First-principles data

According to HSE06, monoclinic Sc6Te3S2 (space group C2) (remark: doubtful: the cell and its end members may not have kept one structure) has an energy of mixing from Sc6S5 and Sc6Te5 in the C2/m structure of 33.31 meV/atom.